DFT results

1. samarium osmium boride SmOs$_2$B$_2$ (Fddd), 189Os Mössbauer parameters: r²SCAN quadrupole coupling (Os) 23.23 mm/s, field gradient Vzz (Os) 32.6 ×10²¹ V/m², field gradient's asymmetry (Os) 0.60
2. copper osmium fluoride CuOs$_2$F$_{12}$ (P$\bar{1}$), 189Os Mössbauer parameters: r2SCAN+rVV10 quadrupole coupling (Os) -6.10 mm/s, field gradient Vzz (Os) -8.56 ×10²¹ V/m², field gradient's asymmetry (Os) 0.83
3. Cs3OsH7 (Fmm2), 189Os Mössbauer spectrum: r²SCAN quadrupole coupling (Os) -9.85 mm/s, field gradient Vzz (Os) -13.8 ×10²¹ V/m², field gradient's asymmetry (Os) 0.10
4. cesium potassium osmium bromide CsK$_2$OsBr$_8$ (P2/m), 189Os Mössbauer parameters: r2SCAN+rVV10 quadrupole coupling (Os) 25.33 mm/s, field gradient Vzz (Os) 35.6 ×10²¹ V/m², field gradient's asymmetry (Os) 0.08
5. ordered Cs$_{0.5}$Li$_{0.5}$OsO$_4$ (C2/m), 189Os Mössbauer parameters: r²SCAN quadrupole coupling (Os) -6.98 mm/s, field gradient Vzz (Os) -9.80 ×10²¹ V/m², field gradient's asymmetry (Os) 0.45
6. OsSbS (P2$_1$/c), 189Os Mössbauer parameters: r²SCAN quadrupole coupling (Os) -9.69 mm/s, field gradient Vzz (Os) -13.6 ×10²¹ V/m², field gradient's asymmetry (Os) 0.05
7. Ba2PdOsO6 (C2/m), 189Os Mössbauer spectrum: r²SCAN quadrupole coupling (Os) -23.75 mm/s, field gradient Vzz (Os) -33.3 ×10²¹ V/m², field gradient's asymmetry (Os) 0.02
8. RbBa2OsO6 (P21/c), 189Os Mössbauer spectrum: r²SCAN quadrupole coupling (Os) 14.53 mm/s, field gradient Vzz (Os) 20.4 ×10²¹ V/m², field gradient's asymmetry (Os) 0.43
9. OsBrCl$_4$ (P$\bar{1}$), 189Os Mössbauer parameters: r2SCAN+rVV10 quadrupole coupling (Os) -15.72 mm/s, field gradient Vzz (Os) -22.1 ×10²¹ V/m², field gradient's asymmetry (Os) 0.19
10. lithium strontium osmium nitride LiSr$_2$OsN$_4$ (P2$_1$/m), 189Os Mössbauer parameters: r²SCAN quadrupole coupling (Os) -11.41 mm/s, field gradient Vzz (Os) -16.0 ×10²¹ V/m², field gradient's asymmetry (Os) 0.36
11. rubidium barium osmium oxide RbBa$_2$Os$_3$O$_{12}$ (R$\bar{3}$m), 189Os Mössbauer parameters: r²SCAN quadrupole coupling (Os) -12.53 mm/s, field gradient Vzz (Os) -17.6 ×10²¹ V/m², field gradient's asymmetry (Os) 0.03
12. FO4OsRb (C2/m), 189Os Mössbauer parameters: r²SCAN quadrupole coupling (Os) 6.42 mm/s, field gradient Vzz (Os) 9.01 ×10²¹ V/m², field gradient's asymmetry (Os) 0.39
13. sodium nickel osmium oxide Na$_2$NiOsO$_6$ (P2$_1$/c), 189Os Mössbauer parameters: r²SCAN quadrupole coupling (Os) 0.59 mm/s, field gradient Vzz (Os) 0.83 ×10²¹ V/m², field gradient's asymmetry (Os) 0.37